First-principles data

When As$_2$Be (P2$_1$/c) (300 K) is calculated with r2SCAN, the lattice thermal conductivity is 42 W/(m K), the isotopically pure lattice thermal conductivity is 42 W/(m K), the lattice thermal conductivity in 100 nm grains is 12 W/(m K), the lattice thermal diffusivity is 23 mm²/s, the isochoric heat capacity is 1.78 MJ/(m³ K) and the heat capacity weighted anharmonic linewidth percent of frequency is 0.27.
We ran r2SCAN on O$_8$Ta$_2$Zn$_3$ (C2/c) (600 K) and found that its lattice thermal conductivity is 2.9 W/(m K), its isotopically pure lattice thermal conductivity is 2.9 W/(m K), its lattice thermal conductivity in 100 nm grains is 2.1 W/(m K), its lattice thermal diffusivity is 0.92 mm²/s, its isochoric heat capacity is 3.13 MJ/(m³ K) and its heat capacity weighted anharmonic linewidth percent of frequency is 4.8.